Calculated properties

Crystal	Theory	K0 [GPa]	expt.
rock-salt indium monoselenide	r2SCAN+rVV10	61	bulk modulus = 51.2 GPa (rock-salt, high-pressure phase, extrapolated to zero pressure, powder XRD)